According to DFT (r2SCAN), orthorhombic Fr₂Ga₂As₂O₇ (#44) has an electron density-of-states effective mass of 1.6 m_e, a N_C (300 K) of 4.9e+19 per cm³, an energy offset of the second conduction band from the first of 0.73 eV, a hole effective mass of 4.3 m_e, a valence-band density-of-states effective mass of 12 m_e and a N_v at 300 K of 1e+21 per cm³.

According to DFT (r2SCAN), NbV6W (Amm2) (remark: metallic, and in good metals electrons carry most of the heat) has a K/μ of 3.55, a P-wave velocity V_P of 5.34 km/s, a v_t of 2.42 km/s, an average speed of sound of 2.73 km/s, a T_D of 334 K and a minimal lattice thermal conductivity (k_min) of 0.96 W/m·K.

According to DFT (r2SCAN), tetragonal TiTaMn₂Ir₂Al₂ (#115) has a net magnetic moment μ of 0.1 μB/atom.

At the DFT (r2SCAN) level, Ca2Ag3F7 (Cmc21) shows a ⟨q_Bader⟩(Ag) of 0.75 e, a ⟨q_Bader⟩(Ca) of 1.68 e and a ⟨q_Bader⟩(F) of -0.80 e.

According to DFT (r2SCAN), Hf2Pd9Ag (P4/mmm) has a 5d-projected electron count per Hf site in the occupied bands of 2.7, a centroid of the occupied Hf 5d PDOS (E_F = 0) of -3.18 eV, a 4d-projected electron count per Pd site in the occupied bands of 9.3, a centroid of the occupied Pd 4d PDOS (E_F = 0) of -2.78 eV, a 4d-projected electron count per Ag site in the occupied bands of 9.8 and a centroid of the occupied Ag 4d PDOS (E_F = 0) of -4.15 eV.

At the DFT (r2SCAN) level, cubic Ba₂CrH₆ (#225) shows an interband imaginary permittivity ε″ at 0.5 eV of 5.6, an interband imaginary permittivity ε″ at 0.75 eV of 7.8, an interband imaginary permittivity ε″ at 1 eV of 4.5, an interband imaginary permittivity ε″ at 1.25 eV of 2.1, an interband imaginary permittivity ε″ at 1.5 eV of 2.9 and an interband imaginary permittivity ε″ at 2 eV of 0.69.

According to r2SCAN+U+rVV10, triclinic RbFe₂AuBr₈ (#2) has an electron m* at 4° relative to the a axis of 5.1 m_e and an effective electron mass at 4° to the [11̄1̄] direction of 9.5 m_e.

According to DFT (r2SCAN), LiRaBS3 (P21/c) has an average Bader volume of Li of 3.7 Å³, an average Bader volume of Ra of 30.6 Å³, an average Bader volume of B of 4.4 Å³ and an average Bader volume of S of 32.5 Å³.

At the r2SCAN+U+rVV10 level, KCr2F12 (P-1) shows a formation energy from the elements of -2.3 eV atom⁻¹.

According to DFT (r2SCAN), Zr5C3As2 (R-3m) has an ω_p of 3.99 eV, a root-mean-square Fermi velocity of 4.93 ×10⁵ m/s, a ρ_0λ product of 15.8 ×10⁻¹⁶ Ω m², a lowest Drude plasma frequency of 1.82 eV, a ħω_p (max) of 4.71 eV and a ρλ along the most favorable axis of 11.4 ×10⁻¹⁶ Ω m².

At the DFT (r2SCAN) level, orthorhombic Y₃SiSe₂ (#71) shows an electronic DOS at the Fermi energy of 0.28 per eV per atom.

According to DFT (r2SCAN), orthorhombic SrAgIn₂ (#63) has a minimum silver–indium bond distance d_min of 2.91 Å and a minimum strontium–silver bond distance d_min of 3.25 Å.